## La$_7$ScAl$_8$O$_{24}$ (No. 221)
r²SCAN results
remark: has imaginary modes
high-frequency dielectric constant: 4.61
refractive index n: 2.15
birefringence Δn: 0.000
normal-incidence reflectance below the band gap: 0.133
electronic polarizability α$_e$: 55.7 Å³ per formula unit
highest infrared-active longitudinal optical mode frequency: 772 cm⁻¹